Computed values

compound; space group; method; theoretical electronic band gap [eV]
Fr5O6At; C2/m, No. 12; HSE06; 2.28
BaMn3Ti18O38; P-1; HSE06; 1.06
KCr5O8; C2/m, No. 12; HSE06; 4.27
A-site-ordered BaYMn2O6; C2/m, No. 12; HSE06; 0.00